First-principles data

| formula | system | functional | remark | result |
|---|---|---|---|---|
| gaseous Ni(OH) | name: hydroxonickel | ωB97M-V//ωB97X-D3(BJ) | not checked against measurements; a ground state's spin is unsure | electron affinity (adiabatic) 0.98 eV; VDE (anion) 1.05 eV |
| gaseous RuF2(NH2) | name: amidodifluororuthenium | CCSD(T)//ωB97X-D3(BJ) | not checked against measurements; a ground state's spin is unsure | electron affinity (adiabatic) 2.09 eV |
| gaseous Mo(O)H2 | name: dihydridooxomolybdenum | r2SCAN-D4//ωB97X-D3(BJ) | not checked against measurements; a ground state's spin is unsure | electron affinity (adiabatic) 1.31 eV; VDE (anion) 1.31 eV |
| gaseous Co(CO)(NO)(N2) | name: carbonyl(dinitrogen)(nitrosyl)cobalt | r2SCAN-D4//ωB97X-D3(BJ) | not checked against measurements; the double hybrid and the other functionals disagree | electron affinity (adiabatic) 1.88 eV; VDE (anion) 1.96 eV |
| gaseous guan | name: the neutral radical of the N,N'-diisopropyl-2-dimethylamidoguanidinato ligand | PBE0-D3(BJ)//ωB97X-D3(BJ) | this method's mean absolute error is over its lab check's limit | electron affinity (adiabatic) 1.87 eV |
| gaseous CHF=CH | name: 2-fluorovinyl radical | ωB97M-V//ωB97X-D3(BJ) | - | electron affinity (adiabatic) 1.58 eV |
| gaseous GaH2(NHMe) | name: dihydrido(methylamido)gallium | B2GP-PLYP-D3(BJ)//ωB97X-D3(BJ) | not checked against measurements; the ion is at best metastable | electron affinity (adiabatic) -0.20 eV; VDE (anion) 0.56 eV |
| gaseous thd | name: the neutral radical of the 2,2,6,6-tetramethyl-3,5-heptanedionato ligand | r2SCAN-D4//ωB97X-D3(BJ) | this method's mean absolute error is over its lab check's limit | electron affinity (adiabatic) 2.80 eV |
| gaseous GaCl2(NHtBu) | name: (tert-butylamido)dichlorogallium | ωB97M-V//ωB97X-D3(BJ) | not checked against measurements | electron affinity (adiabatic) 1.17 eV; VDE (anion) 2.65 eV |
| gaseous VO2Cl | name: chlorodioxovanadium | CCSD(T)//ωB97X-D3(BJ) | not checked against measurements | electron affinity (adiabatic) 2.85 eV |
| gaseous TiCl2(NHMe) | name: dichloro(methylamido)titanium | ωB97M-V//ωB97X-D3(BJ) | not checked against measurements | electron affinity (adiabatic) 1.24 eV |
| gaseous BMe2(NCO) | name: (isocyanato)dimethylborane | ωB97M-V//ωB97X-D3(BJ) | not checked against measurements; the ion is at best metastable | electron affinity (adiabatic) -0.33 eV; VDE (anion) 1.27 eV |
| gaseous Sc(NHMe)2 | name: bis(methylamido)scandium | ωB97M-V//ωB97X-D3(BJ) | not checked against measurements | electron affinity (adiabatic) 0.65 eV |
| gaseous TiCl3(AsH3) | name: (arsine)trichlorotitanium | ωB97M-V//ωB97X-D3(BJ) | not checked against measurements | electron affinity (adiabatic) 2.04 eV |
| gaseous Rh(MeCp)(C2H4)2 | name: bis(ethylene)(methylcyclopentadienyl)rhodium | ωB97M-V//ωB97X-D3(BJ) | not checked against measurements; the ion is at best metastable | electron affinity (adiabatic) -0.16 eV; VDE (anion) 0.51 eV |
| gaseous Al(iPr)Cl2 | name: dichloro(isopropyl)aluminium | r2SCAN-D4//ωB97X-D3(BJ) | not checked against measurements | electron affinity (adiabatic) 1.04 eV; VDE (anion) 2.02 eV |
| gaseous SeF2 | name: selenium difluoride | r2SCAN-D4//ωB97X-D3(BJ) | this method's mean absolute error is over its lab check's limit | electron affinity (adiabatic) 2.23 eV |
| gaseous Nb(O)Me2 | name: dimethyloxoniobium | PBE0-D3(BJ)//ωB97X-D3(BJ) | not checked against measurements; a ground state's spin is unsure | electron affinity (adiabatic) 0.99 eV; VDE (anion) 1.51 eV |
| gaseous CH3C(NH)NC(CH3)3 | - | ωB97M-V//ωB97X-D3(BJ) | not checked against measurements | electron affinity (adiabatic) 2.06 eV |
| gaseous ReH3 | name: rhenium trihydride | ωB97M-V//ωB97X-D3(BJ) | not checked against measurements; a ground state's spin is unsure; the ion may have a lower form | electron affinity (adiabatic) 1.43 eV |
| gaseous SnMe3(CF3) | name: trimethyl(trifluoromethyl)tin | PBE0-D3(BJ)//ωB97X-D3(BJ) | not checked against measurements; the ion is at best metastable; a dipole-bound anion wouldn't show in this basis | electron affinity (adiabatic) -0.09 eV |
| gaseous Mg(OSiMe3) | name: (trimethylsiloxo)magnesium | ωB97M-V//ωB97X-D3(BJ) | not checked against measurements | electron affinity (adiabatic) 1.47 eV |
| gaseous Au(C2H4) | name: (ethylene)gold | ωB97M-V//ωB97X-D3(BJ) | not checked against measurements; unsure, as CCSD(T) disagrees | EA (adiabatic, anion made up of loosely associated fragments) 1.60 eV; vertical photodetachment energy of the anion (loosely associated fragments) 1.99 eV |
| gaseous Al(NEt2)3 | name: tris(diethylamido)aluminium | B2GP-PLYP-D3(BJ)//ωB97X-D3(BJ) | not checked against measurements; the ion is at best metastable | electron affinity (adiabatic) -0.24 eV; VDE (anion) 0.72 eV |